Computed values

Within PBE+D3(BJ), a neutral Zr vacancy (3-fold site) in Zr2S3Te [P3m1] (24-atom cell, from the pure elements) (remark: doubtful: the cell, or its vacuum, may be too small for this result) is found to have an E_f of 4.81 eV.

CdHgZn₂P₂BrCl [Cm, #8] was studied in r2SCAN, where its electron effective mass m* equals 0.21 m₀.

A (1 1 0)-oriented surface of B1 silver chloride (thickness t = 9.6 Å) was studied in PBEsol, where its surface energy equals 0.39 J m-2.

Within r2SCAN, the (0001) surface of alpha-quartz GeO2 [P3221] (9.6 Å film) is found to have an electron affinity χ of 4.69 eV.